Within r2SCAN+rVV10, an isolated Ni adatom on Pt(111) under 3% biaxial compressive strain is found to have a d(ad–Pt), shortest, most stable site of 2.43 Å, an adatom z coordinate at its ground-state site, with the clean surface's topmost atom at z = 0 of 1.91 Å, a Bader partial charge at the energetically preferred site of 0.55 e, an adatom spin moment magnitude (Hirshfeld) at the preferred adsorption site of 1.31 Bohr magnetons and an E_hcp − E_fcc of 0.025 eV.